Computed values

r²SCAN+rVV10 predicts that the etch step *NH + HCl(g) → Cl (on 1 Ga) + *NH-H (HCl splitting its H-Cl bond) on GaN(10-10) surface with one NH2 on every surface Ga atom and one H on every surface N atom (0.99 nm² cell) (remark: the saddle covers only a later part of the step; charges from the smooth valence density) has a net Bader charge on the Ga atom involved in the reaction at the transition state of 1.57 e, a net Bader charge on the N atom involved in the reaction at the transition state of -1.43 e, a net Bader charge on the Cl atom involved in the reaction at the transition state of -0.72 e and a net Bader charge on the H atom involved in the reaction at the transition state of 0.43 e.